{"compound": "ZrHfO₄", "space_group": "#7", "system": "N_O–Sr_Hf complex, polar orthorhombic phase, Hf and Zr in alternate (001) planes, charge +2, spin 1/2, on the O site with 2 Hf and 1 Zr at a mean 2.11 Å, about C1 symmetry, nucleus: Zr with 7 O at 2.05 to 2.44 Å, 3.3 Å from the atom with the most spin", "method": "DD-PBE0 on HSE06 geometries", "quadrupole coupling eQVzz/h of ⁹¹Zr [MHz]": -58.5, "net spin on the atom (in its Voronoi cell) [electrons]": 0.007}